First-principles data

an O vacancy with added 2 H near the interface of amorphous HfO2 on amorphous SiO2 (model 2), 1.0 Å into the amorphous HfO2 from interface 1 | r2SCAN (remark: one site in one model; a lower structure may be missing; the passivant doesn't stay bonded at the defect; a nearby site is lower; a lower state of another sort isn't counted; not checked against measurements) | binding energy against dissociation into 2 free H atoms (positive = bound), at E$_{F}$ = E$_{V}$ of amorphous HfO$_{2}$ 8.93 eV
oxygen-vacancy complex with 2 hydrogen atoms near the interface of SiO$_{2}$-capped 4H-SiC(11$\bar{2}$0), 0.6 Å into the amorphous SiO2 from interface 1 | HISS (remark: one site in one model; the passivant doesn't stay bonded at the defect; not checked against measurements) | energy released on binding 2 free H atoms at constant charge 0 5.89 eV | binding energy (positive if bound) relative to 2 free H atoms (Fermi level at mid-gap of 4H-SiC) 5.89 eV | binding energy (positive if bound) relative to 2 free H atoms (Fermi level at the CBM of 4H-SiC) 5.89 eV